Simulation summary

polar orthorhombic HfO2 (space group No. 29), Ti–H complex (Ti_Hf–H_i), spin-1 center in the -3 charge state, symmetry close to C1 by PBEsol on HSE06 geometries (remark: the electron may be partly the host's own) => net spin on all the H atoms 0.03 electrons, net spin on all the Hf atoms 0.21 electrons, net spin on all the O atoms 0.28 electrons, net spin on all the Ti atoms 1.49 electrons